Calculated properties

Calculations on the Cl-S complex formed by replacing two Cu atoms with one Cl and one S in Cu (Fm-3m) (supercell of 108 sites, pair distance 4.62 Å, ideal sites 4.37 Å apart, 2 shared host neighbours) with DFT-r2SCAN (remark: this method missed its lab check on indium's pairs in Cu and Ag; the interaction reaches far, so further shells and periodic images may matter) yield a binding energy (positive if they attract) of -0.083 eV.